4H-SiC in P63mc, Ni on Si's site, 4H polytype, charge +1, spin 1/2, on the hexagonal site of Si, about Cs symmetry, nucleus: Ni with 4 C at 1.92 to 1.94 Å, part of the defect and with the most spin by HSE06 (remark: not checked against measurements) → ⁶¹Ni quadrupole coupling constant -39.9 MHz, asymmetry parameter of the electric-field-gradient (EFG) tensor 0.08
GaN, Ni interstitial, charge +1, spin 1/2, about Cs symmetry, nucleus: Ni with 3 N at 1.92 to 1.98 Å and 6 Ga at 2.31 to 2.46 Å, part of the defect and with the most spin by PBEsol on HSE06 geometries (remark: not checked against measurements) → ⁶¹Ni quadrupole coupling constant -44.3 MHz
monoclinic HfO2 in P21/c, Ni dopant on a Hf site, charge -2, spin 1, about C1 symmetry, nucleus: Ni with 4 O at 1.97 to 2.20 Å, part of the defect and with the most spin by DD-PBE0 on HSE06 geometries (remark: not checked against measurements) → ⁶¹Ni quadrupole coupling constant 7.41 MHz
Si, Ni substitutional, charge -1, spin 1/2, about Cs symmetry, nucleus: Ni with 4 Si at 2.23 to 2.27 Å, part of the defect and with the most spin by DD-PBE0 on HSE06 geometries (remark: not checked against measurements; not the lowest state that a search found; the ground state is unsure) → ⁶¹Ni quadrupole coupling constant -35.4 MHz